First-principles data

Ga₂Pt₆Gd₃ (space group Im3̄m) was studied in PBE+U, where its highest spin moment of any atom equals 6.950 μB. KNiHfF7 (space group Cmcm) was studied in PBE+U, where its highest spin moment of any atom equals 1.860 μB.